DFT results

An O atom (bonded to 2 Ga and 1 Zn; 3.06 Å from the defect) at an O vacancy with one H 2.2 Å away (charge -1; as H on metal; the missing O was bonded to 1 Ga and 3 Zn; the metals nearest to the vacant site are Ga at 1.5 Å, Zn at 1.7 Å, Zn at 1.8 Å, Zn at 2.0 Å and Ga at 3.3 Å) in amorphous Ga-Zn oxide (Ga:Zn = 1:1) was studied in DFT (r2SCAN) (remark: not checked against measurements; a learned potential made the glass; metals trap two of the electrons; without the cell's charged background, about 0.2 eV higher per unit of positive charge; with the core hole its sign may differ), where its O 1s XPS binding energy shift (initial-state approximation) referenced to the mean of all O sites in the defect-free film equals -0.12 eV and its initial-state O 1s core-level binding energy shift relative to the same atom in the defect-free structure equals -0.27 eV.
Within r2SCAN+rVV10//rev-vdW-DF2, the reaction C2H2* → 2 CH* on Al/Cu-terminated η2-CuAl(001) (axes b < c < a) (remark: the same calculation in rev-vdW-DF2 missed its lab check) is found to have an E_a from the adsorbed reactant of 1.91 eV and an energy of the activated complex relative to the reactant in the gas phase of -0.15 eV.
Within HSE06 on r2SCAN geometries, an O atom (bonded to 1 In, 1 Ga and 1 Zn; 3.77 Å from the defect) at interstitial H (charge -1; as H on metal; nearest metals Ga at 1.6 Å, Zn at 2.3 Å, Zn at 2.4 Å, Ga at 2.7 Å and Zn at 3.1 Å) in amorphous In-Ga-Zn oxide (In:Ga:Zn = 1:3:2) (remark: such values missed their lab check; a learned potential made the glass; usually not the lowest form at this charge) is found to have a ¹⁷O quadrupolar coupling constant C_Q of 6.61 MHz.
Within a collision-limit estimate on r2SCAN-D4//PBE0-D3(BJ), the gas-phase reaction Zr(iPr)(OMe)3 → Zr(OMe)3 + iPr (remark: not checked against measurements) is found to have a log10 k_∞ (s⁻¹), upper bound, 300 °C of -1.4 and a log10 k_∞ (s⁻¹), upper bound, 400 °C of 1.7.